Calculated properties

Q: What does PBEsol on HSE06 geometries give for a magnesium–tin defect pair (MgZn–SnZn) in wurtzite zinc monoxide (charge +1, spin 1/2, about Cs symmetry, nucleus: Sn with 4 O at 2.02 to 2.03 Å, part of the defect and with the most spin) (remark: probably depends on the cell's size)?
A: The spin density integrated over the atom's Voronoi cell is 0.115 electrons.

Task: estimate the HSE06 on r2SCAN geometries result for an O atom (bonded to 3 In; 2.76 Å from the defect) at interstitial H (charge -1; as a hydroxyl; nearest metals Ga at 2.5 Å, In at 2.7 Å, In at 2.8 Å, In at 3.0 Å and In at 3.1 Å) in amorphous In-Ga-O with In:Ga = 2:1 (remark: such values missed their lab check; a learned potential made the glass; it may ionize in a larger cell; metals trap two of the electrons, and in HSE06 such forms are almost never as stable as charge +1; includes a lasting rearrangement of the glass).
Answer: ¹⁷O quadrupole coupling constant (C_Q) 6.82 MHz